Simulation summary

1. otherwise H-covered Si(110), reaction I* + H* → HI(g) (recombinative desorption) at two bonded surface atoms (Ge-I and Ge-H), 1.25 nm² cell: r2SCAN+rVV10 (remark: this method missed its lab check on barriers) E_act 2.05 eV, ΔE‡_rev (adsorbed products) 0.03 eV, Ea,overall incl. desorption (largest energy increase from any state to a later one) 2.45 eV
2. clean m-HfO2(001), surface Hf atom (bonded to 6 O, and to Cl of the adsorbate; 0.6 Å below the adsorbate-free surface's top heavy atom) beside intact adsorbed MoO2Cl2, coverage 0.95 per nm²: r2SCAN ΔSCF on r2SCAN+rVV10 geometries (remark: its lab check passed, but had no case like this; the surface is metastable, as it has a lower form; partly dissociated, with a bond stretched by over 18%; its calibration, in a metal, may not carry over; at best metastable, as a reacted form is lower; a bond of the surface opens; less sure for a transition metal in a compound) Hf 4f7/2 BE (vs. E_vac of the adsorbate-free surface, one-point calibration to experiment) 22.18 eV
3. AsH3 on a single free h-BN sheet, coverage 0.74 per nm², intact: r2SCAN+rVV10 minimum non-bonding separation of adsorbate As from surface N 3.40 Å, maximum change in As–H bond length upon adsorption 0.002 Å
4. a-In–Ga–Zn–O with cation ratio In:Ga:Zn = 1:3:6, O atom (bonded to 1 In and 3 Zn; 3.11 Å from the defect) at interstitial H (charge -1; as H on metal; nearest metals Ga at 1.6 Å, Zn at 1.9 Å, Ga at 2.5 Å, Zn at 3.2 Å and Zn at 3.5 Å): HSE06 on r2SCAN geometries (remark: such values missed their lab check; a learned potential made the glass; usually not the lowest form at this charge) ¹⁷O C_Q 3.60 MHz
5. wurtzite GaN (P63mc), F on N's site next to a vacancy of Ga, charge +1, spin 1, about Cs symmetry, nucleus: Ga with 4 N at 1.87 to 1.98 Å, 4.68 Å from the atom with the most spin: HSE06 hybrid DFT (remark: the ground state is unsure; the isotropic part lacks core polarization) smallest-magnitude principal value of the ⁶⁹Ga hyperfine tensor -8.93 MHz, ⁶⁹Ga principal hyperfine coupling constant (second largest in magnitude) -11.1 MHz, largest-magnitude principal value of the ⁶⁹Ga hyperfine tensor -11.3 MHz
6. Si vacancy near the interface of pseudomorphic Si0.75Ge0.25 on Si(001), 4.8 Å into the Si from interface 1, at a site bonded to 4 Si: r2SCAN meta-GGA (remark: one site in one model; one charge is only metastable; the same calculation in HSE06 missed its lab check) Et − Ev (+2/+1), Si0.75Ge0.25 -0.26 eV, Et − Ev (+1/0), Si0.75Ge0.25 -0.17 eV
7. orthorhombic Si2N2O (No. 36), complex formed by a fluorine-on-oxygen substitution and a nitrogen-site vacancy, charge -2, atom: F with 1 Si at 1.71 Å, part of the defect: HSE06 ΔSCF on r2SCAN geometries (remark: such values missed their lab check, which had only other elements) F 1s XPS chemical shift vs. F on the O site (q = +1) -6.07 eV
8. gaseous CH2=C=CH2, name: allene: binary-encounter-Bethe (BEB) theory on Hartree-Fock orbitals with an ωB97M-V threshold (remark: not checked against measurements) electron impact energy at maximum σ_ion 72 eV
9. (Al, F) co-doped rutile TiO2 with 1 Al replacing Ti and 1 F replacing O in 8 formula units, lowest arrangement found, (101) film clamped to the lattice of IrO2, space group P1, the ideal rutile cell's axes, single domain at 0 K and fixed strain: r2SCAN+rVV10 with PBEsol's Born charges and ε∞ (remark: this method missed its lab check; for one orientation of the dopants; undoped rutile TiO2 comes out much too soft) smallest principal component of the static permittivity tensor 66.3, second-largest eigenvalue of the total (electronic + ionic) dielectric tensor 86.1, largest principal static dielectric constant 116
10. H2O adsorbed on an amorphous SiO2 surface carrying 4.1 F per nm², coverage 0.69 per nm², intact: r2SCAN+rVV10 (remark: one small patch, and a learned potential made the glass; the surface is metastable, as it has a lower form) net charge of the adsorbed species by Bader partitioning 0.00 e, adsorption-induced change in vacuum level, ΔE_vac -0.15 eV
11. the gas-phase reaction MoF3 → MoF2 + F: ωB97M(2)//PBE0-D3(BJ) ΔH_rxn at 298 K 527.7 kJ/mol
12. zinc-blende AlP (No. 216), oxygen-on-phosphorus substitution, charge +1, O relaxed off the site, no free-carrier scattering, 1e20 defects/cm³: HSE06 (partly with r2SCAN force constants) + T-matrix and Boltzmann transport (remark: the same calculation in r2SCAN missed its lab check on dopants that give free carriers; the defect's scattering is probably a little low) phonon thermal conductivity at room temperature with defect-induced force-constant changes but no mass difference 49.7 W/(m K)
13. interstitial H near the interface of a-SiO2 on a-InGaZnO4 (interface model 2), 0.1 Å into the amorphous InGaZnO4 from interface 1, bonded to 1 O at charge +1, bonded to 1 In + 1 Zn at charge -1: TASK (remark: one site in one model; the glass itself may hold the carrier; the same calculation in HSE06 missed its lab check) (+1/-1) charge transition level above the a-InGaZnO4 VBM 2.33 eV
14. H-adsorbed Cu(100) (θ = 3.9 H/nm², initially adsorbate-free surface), 1.01 nm² cell: r2SCAN+rVV10 number of severed backbonds in the slab cell 0.0
15. gaseous carbon dioxide (CO2), C atom (bonded to 2 O), isolated molecule: r2SCAN+rVV10 d(C–O) 1.16 Å
16. hydroxylated (0001) surface of α-Al2O3 at a bridging OH coverage of 15.3 nm⁻², band of the rock of CH3 bonded to O (2 modes per cell) at the reacting site after the step O-H* + Hf(MeCp)2Me(OMe) → O-Hf(MeCp)2(OMe)* + CH4, 1.4 nm² cell: rev-vdW-DF2 (remark: such values missed their lab check in r2SCAN+rVV10; the product may have lower forms) intensity-weighted centroid of the harmonic frequencies 1154 cm⁻¹